At the HSE level, GaAl3Te5 [R32] shows a computed minimum direct band gap of 1.70 eV and a computed band gap with SOC of 1.59 eV. At the r²SCAN level, NbSe2S2 [#12] shows a formation energy of -0.68 eV/atom.